First-principles data

HSE06 gives Cd2Si2BiAs3 (space group C2) a calculated direct band gap of 0.634 eV and a hole conductivity effective mass (directional harmonic mean) of 0.098 m_0.
LDA gives HgZnCd2Be2S6 (space group Cm) ([100]–[010] shear strain: +0.75%) a calculated direct band gap of 1.133 eV.
PBEsol gives InSc2BN4 (space group R3m) a calculated direct band gap of 1.143 eV.
PBE0 gives Ge2SiN4 (space group Imma) (ε_biax = -2.25% in the (001) plane, all other strains zero) a calculated direct band gap of 4.646 eV.
HSE06 predicts that Cu3VSe3Te (space group R3m) (on the lattice of Cu3VS3Te) has a calculated direct band gap of 1.810 eV.
HSE06 predicts that reidite (ZrSiO4) (space group I41/a) (+2.4% biaxial strain in the (001) plane, other dimensions held) has a calculated direct band gap of 5.845 eV, a strain energy Es of 21.81 meV per atom and a direction-averaged in-plane stress σip (positive for tension) of 14.12 GPa.
DD-r²SCANH gives Y2ScAlS6 (space group R3) a calculated direct band gap of 3.564 eV.
HSE12s predicts that Ag2ScF5 (space group Immm) (at 6 GPa) has a calculated direct band gap of 3.896 eV.
DD-r²SCANH gives AlGa3P4 (space group P-4m2) (ε_biax = +1.5% in the (001) plane, all other strains zero) a calculated direct band gap of 2.290 eV.
HSE06 gives K2S2O5 (space group P2_1/m) a calculated direct band gap of 4.923 eV.
HSE06 predicts that selenium(IV) oxide (SeO2) (space group Fdd2) has a calculated direct band gap of 4.755 eV.
LDA (VWN) predicts that potassium niobium oxide (KNbO3) (space group P4mm) (-2% [001] uniaxial strain) has a calculated direct band gap of 2.352 eV.